A neutral oxygen vacancy in La2AlCrO6 in P21/c was studied in r2SCAN, where its vacancy-induced change in total magnetic moment equals 0.00 Bohr magnetons. A neutral Pd vacancy in La4PdSi3 in Pmm2 was studied in r2SCAN, where its vacancy-induced change in total magnetic moment equals -1.48 Bohr magnetons. Within r2SCAN, a neutral oxygen vacancy in cristobalite-type boron arsenate is found to have a vacancy-induced change in total magnetic moment of 0.00 Bohr magnetons. Within r2SCAN+rVV10, a neutral thallium vacancy in TlSbTe2 (thallium antimony telluride) in R-3m is found to have a vacancy-induced change in total magnetic moment of 0.00 Bohr magnetons. Within r2SCAN, a neutral sulfur vacancy in Zn3AlAsS3 in R3m is found to have a vacancy-induced change in total magnetic moment of 0.00 Bohr magnetons. Within r2SCAN+rVV10, a neutral antimony vacancy in LaSb3Se6 in P21/m is found to have a vacancy-induced change in total magnetic moment of 0.00 Bohr magnetons. Within r2SCAN, a neutral aluminum vacancy in Al2SiSe in I-42d is found to have a vacancy-induced change in total magnetic moment of 0.00 Bohr magnetons. Within r2SCAN, a neutral sulfur vacancy in CuZr4S8 in F-43m is found to have a vacancy-induced change in total magnetic moment of 0.00 Bohr magnetons.